Simulation summary

r2SCAN+rVV10//rev-vdW-DF2 gives Ni(tmeda)Cl adsorbed on Si-terminated NiSi2(111) (tmeda: tetramethylethylenediamine) (remark: the same calculation in rev-vdW-DF2 missed its lab check) a formation energy (reference states: Ni(s), CH4(g), NH3(g), HCl(g), H2(g)) of 3.53 eV.